Computed values

crystal, symmetry, case, functional, remark, result
unfunctionalized GaN(10-10), -, "ordered monolayer of the phosphonic acid C11H25O4P (R-PO(OH)2 → RPO3H* + H*, R = 11-hydroxyundecyl, H* on a surface anion)", BEEF-vdW on rev-vdW-DF2 geometries, "not checked against measurements; a small difference, which magnifies errors; at one density or more, protons moved, so the layer isn't quite the equation's product", grafting energy per additional molecule between grafting densities of 2.43 and 3.04 nm⁻² (negative = favourable) -6.5 eV; grafting energy per additional molecule between grafting densities of 3.04 and 4.06 nm⁻² (negative = favourable) -2.2 eV
dissociation of adsorbed CH3CH2OH into adsorbed CH3CHOH and H on F-precovered Rh(111) (9.9 F atoms per nm²), -, simulation cell of 1.01 nm² in the surface plane, harmonic transition-state theory on optB88-vdW//rev-vdW-DF2, "the same calculation in rev-vdW-DF2 missed its lab check on clean surfaces' barriers; includes a transfer of charge that depends on the cell, and is probably overstated", "log10 of the reverse rate constant in s⁻¹ at 300 °C, per site at unit coverages 0.3"
Co, Fm-3m, "in shear on (111) along [-1-12], other stresses relaxed", r2SCAN meta-GGA, the same calculation in PBEsol missed its lab check; the functionals may not fail in the same way; in PBEsol an instability sets in before the peak, theoretical shear strength at the first true-stress peak 15.2 GPa
H interstitial near the interface of pseudomorphic In0.5Ga0.5P with GaAs(001), -, "4.2 Å into GaAs from interface 1, bonded to 1 As + 1 Ga at charge +1 and to 1 Ga at charge -1", HISS, one site in one model; a metastable level in HSE06; its depth differs with its charge; the same calculation in HSE06 missed its lab check, "ε(0/-1) − E_VBM, GaAs 0.65 eV"
"SiMe3Cl adsorbed on hydroxylated monoclinic ZrO2(-111), with 2.3 terminal OH, 2.3 bridging OH and 2.3 H2O per nm²", -, "coverage 0.75 per nm², reacted: split into SiC3H9 (on O) and Cl (on Zr), 1 Si-Cl bond opened", RPBE-D3//r2SCAN+rVV10, not checked against measurements; other products may be lower, reactive adsorption energy from the gas (negative if exothermic) -1.18 eV
unpassivated (010) face of β-Ga2O3, -, "ordered monolayer of the alcohol C4H10O (R-OH → RO* + H*, R = butyl, H* on a surface anion), 1.46 molecules/nm², 1 per cell", rev-vdW-DF2, this kind of calculation missed its lab check; such changes were mostly too negative; includes a rearrangement of the surface, "vacuum level shift ΔE_vac on coating, excluding band bending -0.17 eV"
OH-terminated α-cristobalite SiO2(101) with 4.9 single Si-OH groups per nm², -, "band of the O-H stretch of weakly hydrogen-bonded OH bonded to La and Si (mixed with the O-H stretch of weakly hydrogen-bonded OH bonded to Si; one mode per cell) at the reacting site after the step La-O-H* + Hf(NMe2)4 → La-O-Hf(NMe2)3* + HNMe2 (earlier: LaCp3 binds at O-H and loses Cp as CpH, then H2O replaces the grafted group's Cp with OH, releasing CpH (twice)), lateral cell size 1.6 nm²", r2SCAN+rVV10, "not checked against measurements; other bonds also changed, which the equation doesn't show; the product may have lower forms", IIR per cell (E ⊥ surface) 1.4 km/mol
the reaction Si3H8* → SiH3SiH2* + SiH3* on Si-terminated tetragonal WSi2(112) precovered with 14.5 Si per nm², -, 1.24 nm² cell, r2SCAN+rVV10//rev-vdW-DF2, not checked against measurements; the surface itself rearranges; the layer rearranges into a lower form than its reference; an adsorbed state may be short-lived; the search may have missed a lower arrangement of the layer, "reaction energy relative to isolated adsorbed species, without coadsorbate interactions -1.60 eV"
N diffusion along the coincidence interface of Ru(0001) with Si-terminated 3C-SiC(111), -, "matched at 4:3 surface cells, rotated by 30°, SiC strained by 1.4% and 1.4%", r2SCAN meta-GGA, this method missed its lab check; an idealized interface, "activation energy Q for diffusion parallel to [2-1-10], incl. any defect formation 1.87 eV; activation energy Q for diffusion parallel to [01-10], incl. any defect formation 1.87 eV; activation energy in the easiest direction minus the bulk value 0.87 eV; Qgb − Qv + E_seg (minimum over directions, E_seg < 0 for segregation) -1.06 eV"
rutile (TiO2), -, "gallium dopant on a titanium site next to hydrogen at an interstitial site (Ga_Ti–H_i), charge -1, spin 1/2, about C1 symmetry, nucleus: Ti with 6 O at 1.86 to 2.05 Å, 2.88 Å from the atom with the most spin", HSE06 hybrid DFT, "hardly checked against measurements for such a metal; much of the isotropic part may be the PAW potential's error; the orbital term is left out, and may be large", ⁴⁷Ti principal hyperfine coupling constant (smallest in magnitude) -0.65 MHz; ⁴⁷Ti principal hyperfine coupling constant (intermediate in magnitude) 1.46 MHz; principal value of A(⁴⁷Ti) with the largest magnitude 3.04 MHz; core correction A1c to the isotropic ⁴⁷Ti HFCC 4.21 MHz
gaseous VCl3(NEt2), -, name: trichloro(diethylamido)vanadium, ωB97M-V//ωB97X-D3(BJ), spin-contaminated; the ion is at best metastable, ΔE for cation relaxation from the neutral equilibrium structure -0.25 eV
AlCp adsorbed on Al/Ru-terminated RuAl(110), -, -, r2SCAN+rVV10//rev-vdW-DF2, "the same calculation in rev-vdW-DF2 missed its lab check; an adsorbate's ring lies on the surface, and has nearly left its metal; the slab's lower magnetic state isn't used", "formation energy (against AlCp(g)) -3.33 eV; formation energy relative to Al(s), CH4(g) and H2(g) 4.42 eV"
the gas-phase dissociative electron attachment e⁻ + SbH(tBu)2 → Sb(tBu)2⁻ + H, -, -, CCSD(T)//ωB97X-D3(BJ), not checked against measurements, thermochemical reaction threshold ΔE(0 K) 1.61 eV
solid Cr(C10H14O)(CO)3 (C10H14O has SMILES CCOCCc1ccccc1), -, "molecular crystal, space group P21/c, 4 formula units per primitive cell", PBE0-D4//rev-vdW-DF2, "the same calculation in rev-vdW-DF2 missed its lab check on differences between like compounds; melting and decomposition are ignored; this method overstates metal-organics' vapor pressures, on average over tenfold", log₁₀(P_sat/Pa) at 25 °C -1.9; log₁₀(P_sat/Pa) at 100 °C 1.9; log₁₀(P_sat/Pa) at 150 °C 3.7; log₁₀(P_sat/Pa) at 200 °C 5.1; T_subl at p_sat = 1 Torr 378 K
"F-covered Si0.5Ge0.5(100) surface (2×1, 1 F on each dimer atom)", -, "etch step F2(g) → F (on a further Si and a further Ge) + F (on a further Si), with the surface's Si-Ge parted (the first reaction of F2 near the Si-Ge dimer bond of (*GeF)(*Si)2SiF), near the site: one Ge that starts bonded to F at 1.75, Si at 2.40, Si at 2.47 and Ge at 2.44 Å, 1.22 nm² cell", RPBE//r2SCAN+rVV10, not checked against measurements; one random arrangement of the alloy, binding energy of the reactant to the surface (negative if bound) 0.27 eV; energy change on forming the product from the separated reactants -4.70 eV
bare iridium (111) substrate, -, "band of the Ir-O stretch of O bonded to Ir and Mo (one mode per cell) at the reacting site after the step MoO2Cl* → MoO2* + Cl* (earlier: MoO2Cl2 dissociates at its bond to Cl), lateral cell size 1.0 nm²", r2SCAN+rVV10, the product may have lower forms, mean bond length ⟨r⟩ of the stretching bonds 2.118 angstrom; Cartesian spring constant between the bonded atoms along the internuclear axis 5.1 eV/Å²
amorphous Ga-Zn oxide (Ga:Zn = 1:5), -, "Zn atom (bonded to 3 O at 1.86 to 2.02 Å), defect-free, quenched sample 4", r2SCAN meta-GGA, "such values missed their lab check; a learned potential made the glass; the sign means little, as η is near 1", C_Q(⁶⁷Zn) 40.3 MHz; electric-field-gradient (EFG) asymmetry η 0.99
a-In–Ga–Zn–O with cation ratio In:Ga:Zn = 3:1:1, -, "O atom (bonded to 4 In; 2.68 Å from the defect) at an O vacancy with one H 2.7 Å away (charge -1; as H on metal; the missing O was bonded to 4 In; the metals nearest to the vacant site are In at 1.9 Å, In at 2.3 Å, In at 2.6 Å, In at 2.7 Å and In at 2.8 Å)", r2SCAN meta-GGA, "such values missed their lab check; a learned potential made the glass; it may ionize in a larger cell; metals trap two of the electrons, and in HSE06 such forms are almost never as stable as charge +1", NQCC C_Q for ¹⁷O 3.17 MHz; electric-field-gradient (EFG) asymmetry η 0.51
[VO(C3H3O4)(C3H4O4)(OH)]⁺ in aqueous solution, -, "distorted octahedral, singlet, ligand bound by 4 carboxyl O, protonated at carboxyl O ×3; ligand, in any protonation state: malonate", ωB97M-V/SMD//B3LYP-D4 with no outer waters, -, "Wiberg bond order, V–carboxyl O (minimum) 0.15; WBI_max for V–O(carboxyl) 0.67; WBI for the terminal V–oxo bond 2.17; V–OH Wiberg bond index 1.10"
gas-phase dissociative electron attachment e⁻ + SiPhCl2 → SiCl2⁻ + Ph, -, -, CCSD(T)//ωB97X-D3(BJ), not checked against measurements, thermochemical reaction threshold ΔE(0 K) 1.32 eV
bare TiN(100), -, "ordered monolayer of the carboxylic acid C12H22O2 (R-COOH → RCOO* + ½ H2, R = undec-10-enyl), 3.74 molecules per nm², 1 per cell", rev-vdW-DF2, this kind of calculation missed its lab check; such tilts were far too large, cant angle of the chains from the surface normal 49 °
a-InGaO (In:Ga = 1:2), -, "O atom (neighbours Ga at 1.84 Å (which has 5 O), Ga at 1.88 Å (5 O), In at 2.04 Å (5 O)), defect-free, melt-quenched sample 1, broadened by 1 eV, energy scale aligned to the experimental peak of ZnO", r2SCAN with half a core hole, not checked against measurements; a learned potential made the glass, cross section at the 1st of 3 maxima in the O K-edge NEXAFS spectrum 0.56 Mb; σ_abs at O K-edge peak 2 of 3 1.43 Mb; O K-edge XANES peak cross-section (peak 3 of 3) 0.43 Mb
interstitial molecular O2 in low-density amorphous InGaZnO4 (ρ = 5.24 g/cm³), -, -, r2SCAN meta-GGA, a learned potential made the glass; not checked against measurements; only 4 of 8 sites gave a value; it may sooner change its charge at most sites; a lower hop is often missed; one hop doesn't show how mobile it is; the sites that gave a value needn't be typical, scatter (one standard deviation) among sites beside voids of the barrier for the easiest single jump of O2 to another position in charge state 0 0.57 eV
the reaction Mo(C6H6)(CO)3* → Mo(cyclo[CCHCHCHCHCH])(CO)3* + H* on Mo(110) precovered with 9.1 CO per nm², -, 1.75 nm² cell, r2SCAN+rVV10//rev-vdW-DF2, "the same calculation in rev-vdW-DF2 missed its lab check on clean surfaces' barriers; the barrier may be too high, as the path starts above the reactants' lowest state; it binds differently on the clean surface", "TS energy shift, covered minus clean surface, gas-referenced 2.18 eV"
a shorted capacitor of tetragonal (P4mm) PbTiO3 (001) between Ni-ended NiAl(001) electrodes, -, "16 cation planes thick, ending in TiO2 below and PbO above, CsCl-type NiAl strained to fit the film, abrupt single-domain model, at the top electrode", PBEsol on r2SCAN+rVV10 geometries, "the same calculation in r2SCAN+rVV10 missed its lab check; carriers spilled into the film in r2SCAN+rVV10, so barriers and fields reflect a pinned band edge, not the interface; includes any change in the interface's bonding", change in the interfacial barrier EC − EF on ferroelectric switching (P away from minus toward the electrode) 0.45 eV
rhombohedral Pb2ZrTiO6 (lead zirconium titanium oxide), R3m, cobalt at an interstitial site (Co_i), HSE06 hybrid DFT, a lower state may be missing; the carriers may be the host's own; a charge may not be stable; a further charge may be stable; this method missed its lab check, lowest stable charge state -1 e
h-BN, P63/mmc, "C on B's site next to Mg on B's site, at the measured lattice, charge 0, C1 symmetry", DFT (PBEsol), -, smallest bond length r(C–N) at the defect centre 1.307 angstrom
PdSi, Pnma, "free-standing 0.97 nm diameter [100] nanowire, 28 atoms per repeat, as Pd14Si14", r2SCAN meta-GGA, this method missed its lab check on elements' work functions; partly reconstructed from the ideal cut, Φ 4.72 eV
Si2Cl6 on Co/Si-terminated CoSi(100) with preadsorbed acac (2.6 nm⁻²), -, "1.56 nm² cell, acac: acetylacetonate", RPBE//rev-vdW-DF2, the same calculation in rev-vdW-DF2 missed its lab check on clean surfaces, E_ads (negative if bound) 0.25 eV
elementary step SiH4* → SiH3* + H* on Mo3Si(110) (Si termination) with CO pre-adsorbed at 3.0 per nm², -, simulation cell of 1.35 nm² in the surface plane, rev-vdW-DF2, -, "d(Si–H) at the transition state for the bond being cleaved 2.34 angstrom; ν‡ (magnitude of the imaginary frequency, fixed slab) 498 cm-1; net Bader charge on the adsorbate in the activated complex -0.44 e; ZPE(TS) − ZPE(reactant state) -0.07 eV"
Ti_W defect in a free-standing 2H-WTe2 monolayer, -, -, dielectric-dependent range-separated hybrid r2SCAN, -, favored charge state with the Fermi energy at the gap centre -1 e; largest stable q (signed) 1 e; most negative stable charge state -2 e
gaseous SbEtCl2, -, name: dichloro(ethyl)antimony, G0W0@ωB97X-D3(BJ)//ωB97X-D3(BJ), -, "vertical ionization energy from occupied level 1 (counted from the HOMO, degenerate levels as one) 9.6 eV"